Within r2SCAN+rVV10, ScCoNi3As4 (scandium cobalt nickel arsenide) (#156) is found to have a density of 7.15 g/cm3, an atomisation energy per atom of 4.47 eV/atom and a total density of states (TDOS) at EF of 0.499 per eV per atom.

Within r2SCAN, the Y-Pt-In compound YPt4In (#36) is found to have a density of 14.98 g/cm3, a ΔE vs. competing phases of 86 meV atom⁻¹, an atomisation energy per atom of 5.70 eV/atom and a total density of states (TDOS) at EF of 0.36 per eV per atom.

Within r2SCAN+rVV10, Pb4ZrTi3O12 (PZT 25/75) (#107) is found to have a density of 7.98 g/cm3, a ΔE vs. competing phases of 15 meV atom⁻¹ and an atomisation energy per atom of 6.00 eV/atom.

Within r2SCAN+rVV10, PNO5 (Pmna) is found to have a density of 2.24 g/cm3, a ΔE vs. competing phases of 79 meV atom⁻¹ and an atomisation energy per atom of 4.33 eV/atom.

LiFe(SO4)F (lithium iron fluorosulphate) (#2) was studied in r2SCAN+U, where its density equals 3.32 g/cm3 and its ΔE vs. competing phases equals 18 meV atom⁻¹. Experimentally, LiFe(SO4)F (triclinic, P-1) has a density of 3.23 g/cm³.

LaSc3O6 (lanthanum scandium oxide) (#14) was studied in r2SCAN, where its density equals 4.77 g/cm3.

Within r2SCAN, Ba6Ni3O11 (Immm) is found to have a density of 6.37 g/cm3, a ΔE vs. competing phases of 41 meV atom⁻¹, an atomisation energy per atom of 5.05 eV/atom and a total density of states (TDOS) at EF of 0.21 per eV per atom.

Ge3O5 (Pbca) was studied in r2SCAN, where its density equals 5.60 g/cm3, its ΔE vs. competing phases equals 30 meV atom⁻¹ and its atomisation energy per atom equals 4.90 eV/atom.

Within r2SCAN, Li8GeO3N2 (#119) is found to have a density of 2.88 g/cm3, a ΔE vs. competing phases of 46 meV atom⁻¹ and an atomisation energy per atom of 3.90 eV/atom.

Within r2SCAN, Y2CoTi2N5 (C2/m) is found to have a density of 5.95 g/cm3, a ΔE vs. competing phases of 27 meV atom⁻¹, an atomisation energy per atom of 6.20 eV/atom and a total density of states (TDOS) at EF of 0.06 per eV per atom.

Within r2SCAN+rVV10, Rb2NaScBr6 (rubidium sodium scandium bromide) (#225) is found to have a density of 3.71 g/cm3, a ΔE vs. competing phases of 11 meV atom⁻¹ and an atomisation energy per atom of 3.56 eV/atom.

Ti2VTeSe4 (#2) was studied in r2SCAN+rVV10, where its density equals 5.52 g/cm3, its ΔE vs. competing phases equals 52 meV atom⁻¹, its atomisation energy per atom equals 4.63 eV/atom and its total density of states (TDOS) at EF equals 0.06 per eV per atom.

ZnRu2O5 (zinc ruthenium oxide) (#44) was studied in r2SCAN, where its density equals 6.75 g/cm3, its ΔE vs. competing phases equals 130 meV atom⁻¹, its atomisation energy per atom equals 4.71 eV/atom and its total density of states (TDOS) at EF equals 0.38 per eV per atom.

Within r2SCAN+U, SrLaFeWO6 (P21/m) is found to have a density of 7.17 g/cm3 and a ΔE vs. competing phases of 57 meV atom⁻¹.

Within r2SCAN, the Ca-Nd-Ni compound CaNdNi6 (#160) is found to have a density of 7.71 g/cm3, a ΔE vs. competing phases of 4 meV atom⁻¹ and a total density of states (TDOS) at EF of 0.65 per eV per atom.

Within r2SCAN, BaHfTe2 (barium hafnium telluride) (#148) is found to have a density of 6.44 g/cm3, a ΔE vs. competing phases of 196 meV atom⁻¹ and an atomisation energy per atom of 4.50 eV/atom.

Within r2SCAN, LaF (lanthanum monofluoride) (#129) is found to have a density of 5.30 g/cm3, a ΔE vs. competing phases of 185 meV atom⁻¹, an atomisation energy per atom of 5.22 eV/atom and a total density of states (TDOS) at EF of 0.28 per eV per atom.

CoNi5Si3 (cobalt nickel silicide) (#38) was studied in r2SCAN, where its density equals 7.56 g/cm3 and its ΔE vs. competing phases equals 16 meV atom⁻¹.

Be2AlO2N (R3m) was studied in r2SCAN, where its density equals 3.38 g/cm3, its ΔE vs. competing phases equals 104 meV atom⁻¹ and its atomisation energy per atom equals 6.03 eV/atom.

Within r2SCAN, Ba6Ni3O10 (barium nickel oxide) (#71) is found to have a density of 6.32 g/cm3, a ΔE vs. competing phases of 15 meV atom⁻¹, an atomisation energy per atom of 5.11 eV/atom and a total density of states (TDOS) at EF of 0.24 per eV per atom.

Within r2SCAN+rVV10, Ba4Sb2Se (#122) is found to have a density of 5.33 g/cm3, a ΔE vs. competing phases of -15 meV atom⁻¹ and an atomisation energy per atom of 4.08 eV/atom.

Within r2SCAN, BeSiAsP (Cc) is found to have a density of 3.34 g/cm3, a ΔE vs. competing phases of 4 meV atom⁻¹ and an atomisation energy per atom of 4.05 eV/atom.

Pd5As3 (Amm2) was studied in r2SCAN+rVV10, where its density equals 9.75 g/cm3, its ΔE vs. competing phases equals 29 meV atom⁻¹, its atomisation energy per atom equals 4.28 eV/atom and its total density of states (TDOS) at EF equals 0.39 per eV per atom.

YTa3N6 (P21/c) was studied in r2SCAN, where its density equals 9.72 g/cm3, its ΔE vs. competing phases equals 11 meV atom⁻¹ and its atomisation energy per atom equals 7.10 eV/atom.

Ag2ZnPtS4 (silver zinc platinum sulfide) (#166) was studied in r2SCAN+rVV10, where its density equals 7.24 g/cm3, its ΔE vs. competing phases equals 189 meV atom⁻¹, its atomisation energy per atom equals 3.57 eV/atom and its total density of states (TDOS) at EF equals 0.45 per eV per atom.

Mg3Co2Zn (Fd-3m) was studied in r2SCAN+rVV10, where its density equals 4.35 g/cm3, its ΔE vs. competing phases equals 73 meV atom⁻¹, its atomisation energy per atom equals 2.82 eV/atom and its total density of states (TDOS) at EF equals 0.45 per eV per atom.

the Mg-Fe-Ga compound MgFeGa (#129) was studied in r2SCAN, where its density equals 5.19 g/cm3, its ΔE vs. competing phases equals 85 meV atom⁻¹, its atomisation energy per atom equals 3.13 eV/atom and its total density of states (TDOS) at EF equals 0.40 per eV per atom.

Within r2SCAN, the Ti-Fe-Rh-Sn compound Ti3Fe2Rh3Sn3 (#44) is found to have a density of 8.58 g/cm3, a ΔE vs. competing phases of 24 meV atom⁻¹, an atomisation energy per atom of 5.05 eV/atom and a total density of states (TDOS) at EF of 0.56 per eV per atom.

ZrSn2O6 (zirconium tin oxide) (#166) was studied in r2SCAN+rVV10, where its density equals 6.57 g/cm3, its ΔE vs. competing phases equals 243 meV atom⁻¹ and its atomisation energy per atom equals 5.66 eV/atom.

the Ti-Mn compound Ti5Mn4 (#162) was studied in PBEsol, where its density equals 6.47 g/cm3, its ΔE vs. competing phases equals 42 meV atom⁻¹ and its total density of states (TDOS) at EF equals 1.07 per eV per atom.

Cs2SiH6 (#225) was studied in r2SCAN, where its density equals 3.21 g/cm3, its ΔE vs. competing phases equals -111 meV atom⁻¹ and its atomisation energy per atom equals 2.51 eV/atom.

CoTa2S6 (cobalt tantalum sulfide) (#6) was studied in r2SCAN+rVV10, where its density equals 6.00 g/cm3, its atomisation energy per atom equals 5.43 eV/atom and its total density of states (TDOS) at EF equals 0.164 per eV per atom.